DFT results

Formula  Space group  Method  Result
CuSe₇SnTb₃  #173  DFT (r2SCAN)  number of electrons in occupied 4p states per Se atom 4.6; DOS-weighted average of E − E_VBM over occupied Se 4p states -2.51 eV
L21 Cu₂InSc  -  DFT (r2SCAN)  Bader volume averaged over Sc sites 11.0 Å^3; Bader volume averaged over Cu sites 16.6 Å^3; Bader volume averaged over In sites 20.1 Å^3
Ca₄Cu₅O₁₀  #67  DFT (r2SCAN)  effective mass of electrons along the crystallographic b axis 1.1 m0; electron effective mass along a 3.3 m0; conduction-band effective mass along c 16 m0
Ni₂Pt₂V  #12  DFT (r2SCAN)  maximum ρλ over the transport axes 13.2 ×10⁻¹⁶ Ω m²; current spin polarization 15 %